Simulation summary

* Al12V in Im-3: r2SCAN states at the Fermi level per eV per atom of its element (V 3d) 1.32, states at the Fermi level per eV per atom of its element (Al 3p) 0.26
* Bi2In2Sr in Cmcm: r²SCAN+rVV10 states at the Fermi level per eV per atom of its element (Sr 4d) 0.32, states at the Fermi level per eV per atom of its element (In 5s) 0.16, states at the Fermi level per eV per atom of its element (In 5p) 0.22, states at the Fermi level per eV per atom of its element (Bi 6s) 0.024, states at the Fermi level per eV per atom of its element (Bi 6p) 0.50